{"compound": "the aqueous cleavage of the Ge-Si bond of GeH2(SiH3)-SiH3 (a cluster model of SiGe) by HF", "system": "4 further explicit waters, etchant at 1 mol/L, direct path with no adduct", "method": "PBE0-D3(BJ)/SMD//B3LYP-D4", "remark": "this method missed its lab check; ωB97M-V's barriers for Ge and SiGe are far above those from measured etch rates", "Gibbs free energy of activation ΔG‡ at 25 °C for the greatest climb from the reactants or any previously reached minimum [kJ mol⁻¹]": 173.2, "per-bond log10 TST rate (rate in s⁻¹) for 1 M etchant at T = 25 °C": -17.5}
{"compound": "hydrolytic cleavage of the cadmium–selenium bond of the CdSe model compound Cd(OH)(H2O)2-SeH by H2O in an aqueous medium", "system": "3 further explicit waters, in pure water, hydrolysis", "method": "r2SCAN-D4/SMD//B3LYP-D4", "remark": "this method missed its lab check; the metal has fewer neighbors than in many solids, so may react far more easily than its film; the metal may hold too few waters; ωB97M-V's barriers on metals are below measured ones", "Gibbs free energy of activation ΔG‡ at 25 °C for the greatest climb from the reactants or any previously reached minimum [kJ mol⁻¹]": 56.5, "lg(k/s⁻¹) per bond from Eyring theory in pure H2O at 25 °C": 2.9}
{"compound": "aqueous cleavage of the Si-O bond of Si(OH)F2-OH by HF2⁻ with NH4⁺", "system": "3 further explicit waters, etchant at 1 mol/L, its parts already together, associative path", "method": "r2SCAN-D4/SMD//B3LYP-D4", "remark": "this method missed its lab check", "Gibbs free energy of activation ΔG‡ at 25 °C for the greatest climb from the reactants or any previously reached minimum [kJ mol⁻¹]": 35.5, "log10 of the pseudo-first-order Eyring rate constant per bond in s⁻¹ at 25 °C and 1 mol/L preassociated etchant": 6.6}
{"compound": "cleavage of the Ga–O bond by HF in water for the GaCl2(H2O)-OGa(OH)2(H2O) cluster model of Ga2O3", "system": "3 further explicit waters, etchant at 1 mol/L, a path on which the metal first binds the new group", "method": "PBE0-D3(BJ)/SMD//B3LYP-D4", "remark": "this method missed its lab check; the metal has fewer neighbors than in many solids, so may react far more easily than its film; the metal may hold too few waters; ωB97M-V's barriers on metals are below measured ones; forms with a further bridge, which can be much lower, were left out", "Gibbs free energy of activation ΔG‡ at 25 °C for the greatest climb from the reactants or any previously reached minimum [kJ mol⁻¹]": 36.4, "per-bond log10 TST rate (rate in s⁻¹) for 1 M etchant at T = 25 °C": 6.4}